Computed values

formula, system, theory, remark, ΔE of reaction with adsorbates at infinite separation [eV]
reaction Ru(chd)* → Ru* + chd* on Ru(0001) precovered with 1.9 C6H6 per nm², "1.59 nm² cell, chd: 1,3-cyclohexadiene", optB88-vdW//rev-vdW-DF2, this method puts whole depositions too far uphill, 0.58